Computed values

GeSb2Te4, sheet by HSE03 -> theoretical band gap 0.50 eV
NaInB2C2 (P-3m1), P = 6 GPa by DFT-LDA -> theoretical band gap 0.00 eV